Crystal & System & Theory & Remark & σ$_{ion}$ (total, electron impact, 100 eV) [Å²] & σ$_{ion}$ (total, electron impact, 200 eV) [Å²] & σ$_{ion}$ (total, electron impact, 500 eV) [Å²] & σ$_{ion}$ (total, electron impact, 1000 eV) [Å²] \\
\hline
gaseous ZnCl2(NMe3) & name: dichloro(trimethylamine)zinc & binary-encounter-Bethe (BEB) theory on Hartree-Fock orbitals with an ωB97M-V threshold & not checked against measurements & 18.7 & 15.1 & 9.12 & 5.63 \\
gaseous ZnCl2(NHMe2) & name: dichloro(dimethylamine)zinc & binary-encounter-Bethe (BEB) theory on Hartree-Fock orbitals with an ωB97M-V threshold & not checked against measurements & 16.5 & 13.3 & 8.04 & 4.98 \\
gaseous CoHF2 & name: difluorohydridocobalt & binary-encounter-Bethe (BEB) theory on Hartree-Fock orbitals with an ωB97M-V threshold & not checked against measurements; Hartree-Fock's electronic state may differ from DFT's & 5.04 & 4.86 & 3.40 & 2.23 \\
gaseous GaCl2(OiPr) & name: dichloro(isopropoxo)gallium & binary-encounter-Bethe (BEB) theory on Hartree-Fock orbitals with an ωB97M-V threshold & not checked against measurements & 17.1 & 13.9 & 8.39 & 5.18 \\
gaseous InClBr2 & name: dibromochloroindium & binary-encounter-Bethe (BEB) theory on Hartree-Fock orbitals with an ωB97M-V threshold & not checked against measurements & 13.3 & 10.4 & 6.10 & 3.71 \\
gaseous MoF4Cl & name: chlorotetrafluoromolybdenum & binary-encounter-Bethe (BEB) theory on Hartree-Fock orbitals with an ωB97M-V threshold & not checked against measurements; Hartree-Fock's electronic state may differ from DFT's & 9.57 & 8.67 & 5.67 & 3.60 \\
gaseous TiCl3(OtBu) & name: (tert-butoxo)trichlorotitanium & binary-encounter-Bethe (BEB) theory on Hartree-Fock orbitals with an ωB97M-V threshold & not checked against measurements; Hartree-Fock's electronic state may differ from DFT's & 22.8 & 18.3 & 10.8 & 6.54 \\
gaseous SiFBr3 & name: tribromofluorosilane & binary-encounter-Bethe (BEB) theory on Hartree-Fock orbitals with an ωB97M-V threshold & not checked against measurements & 13.4 & 10.4 & 6.00 & 3.61 \\
gaseous BrO2 & name: bromine dioxide & binary-encounter-Bethe (BEB) theory on Hartree-Fock orbitals with an ωB97M-V threshold & not checked against measurements; its ionization threshold is unsure & 5.70 & 4.86 & 3.01 & 1.86 \\
gaseous ZrH3(SH) & name: trihydrido(sulfanyl)zirconium & binary-encounter-Bethe (BEB) theory on Hartree-Fock orbitals with an ωB97M-V threshold & not checked against measurements; Hartree-Fock's electronic state may differ from DFT's & 9.11 & 6.89 & 3.91 & 2.34 \\
gaseous (CF3)2C=CH2 & name: hexafluoroisobutene & binary-encounter-Bethe (BEB) theory on Hartree-Fock orbitals with an ωB97M-V threshold & not checked against measurements & 11.5 & 10.6 & 7.08 & 4.52 \\
gaseous FeF2(CO) & name: carbonyldifluoroiron & binary-encounter-Bethe (BEB) theory on Hartree-Fock orbitals with an ωB97M-V threshold & not checked against measurements; Hartree-Fock's electronic state may differ from DFT's & 7.16 & 6.75 & 4.60 & 2.98 \\